First-principles data

AlSb (P42/mnm), electrons
functional: HSE06+SOC
maximum S²σ/τ at 300 K: 12 ×10¹⁰ W/(m K² s)
maximum S²σ/τ at 600 K: 42 ×10¹⁰ W/(m K² s)
maximum S²σ/τ at 900 K: 81 ×10¹⁰ W/(m K² s)

tetragonal C24H20BNa (I-42m)
functional: r2SCAN
powder SHG coefficient: 0.22 pm/V
largest nonlinear optical coefficient d with fundamental and second harmonic polarised in the same direction: 0.30 pm/V
Miller's rule coefficient Δ: 0.038 pm/V

trigonal S2SeSn3 (P-3m1), hole-type charge carriers
functional: r2SCAN+SOC
remark: The undoped crystal's own electrons and holes change the coefficient by 10 μV/K or more up to 10¹⁹ per cm³ at 300 K, up to 10²⁰ at 600 K and up to 10²⁰ at 900 K, and the second set's often at heavier doping and lower temperature too. Those values, of which some even have their sign reversed, hang on the gap, and on giving electrons and holes the same relaxation time. r2SCAN usually makes a gap too narrow. HSE06 gives these bands a gap of 0.17 eV
S at carrier concentration 1e+18 cm⁻³ and T = 900 K: -15 μV K⁻¹
S at carrier concentration 1e+19 cm⁻³ and T = 900 K: 6 μV K⁻¹
S at carrier concentration 1e+20 cm⁻³ and T = 900 K: 136 μV K⁻¹
S at carrier concentration 1e+21 cm⁻³ and T = 900 K: 98 μV K⁻¹

inverse spinel O4SnZn2 (Imma)
functional: r2SCAN
static dielectric constant κ: 10.9

orthorhombic Cs2MnO7P2 (Pnma)
functional: r2SCAN+U
root-mean-square displacement of cesium atoms along a at 298 K: 0.149 Å
√⟨u_b²⟩ of Cs at 298 K: 0.145 Å
root-mean-square displacement of cesium along the c axis at 298 K: 0.145 Å
root-mean-square displacement of manganese atoms along a at 298 K: 0.125 Å
√⟨u_b²⟩ of Mn at 298 K: 0.090 Å
root-mean-square displacement of manganese along the c axis at 298 K: 0.113 Å

trigonal F6GaInMn (P312)
functional: r2SCAN+U and HSE06
static dielectric constant κ: 12.1

IrSi3P2 (P1)
functional: r2SCAN
remark: signs depend on the cell's orientation
d22 coefficient for second-harmonic generation: 11.0 pm/V
d23 coefficient for second-harmonic generation: 8.70 pm/V
d31 coefficient for second-harmonic generation: 4.94 pm/V
d32 coefficient for second-harmonic generation: 2.26 pm/V

monoclinic CuF2
functional: r2SCAN
root-mean-square displacement of copper atoms along a at 298 K: 0.093 Å
√⟨u_b²⟩ of Cu at 298 K: 0.102 Å
root-mean-square displacement of copper along the c axis at 298 K: 0.082 Å
root-mean-square displacement of fluorine atoms along a at 298 K: 0.111 Å
√⟨u_b²⟩ of F at 298 K: 0.125 Å
root-mean-square displacement of fluorine along the c axis at 298 K: 0.107 Å